DFT results

* PtGaSn (P4/nmm): r²SCAN+rVV10 theoretical band gap 0.0 eV
* PrSF (P4/nmm): DD-RSH-CAM (remark: 4f levels left out) theoretical band gap 2.6 eV; vs lab value: optical gap 2.6 eV (tetragonal, PbFCl type, diffuse reflectance)
* Zr3GaC2 (P63/mmc): HSE theoretical band gap 0.0 eV
* CdBiSb (C2/m): r²SCAN+rVV10 theoretical band gap 0.0 eV
* La7YTi8Sb8O48 (P312): HSE theoretical band gap 4.7 eV
* Zn2GeSiAs4 (I-4): HSE theoretical band gap 1.4 eV
* Ga14AlVO24 (P1): HSE theoretical band gap 2.8 eV
* LaRhS3 (Pnma): QSGW theoretical band gap 1.4 eV